{"compound": "monoclinic MnNi₃Ga (100) surface", "space_group": "C2/c", "method": "r²SCAN", "E_surf [J/m^2]": 1.75}
{"compound": "Li2CuCo2O6", "space_group": "C2/m", "system": "(021) surface", "method": "r²SCAN", "E_surf [J/m^2]": 1.10}